First-principles data

[HSE06] SrLaTiTaO4N2 in P21 (remark: without LO-TO splitting): highest-frequency Γ mode without LO–TO splitting = 925 cm^-1
[r2SCAN] HfGeC6 in P63mc (remark: without LO-TO splitting): highest-frequency Γ mode without LO–TO splitting = 1986 cm^-1
[r2SCAN] HfRaO3 in Pm-3m (remark: without LO-TO splitting): highest-frequency Γ mode without LO–TO splitting = 475 cm^-1
[PBE0] Ac2Zr2TaNbO12 in P2 (remark: without LO-TO splitting): highest-frequency Γ mode without LO–TO splitting = 765 cm^-1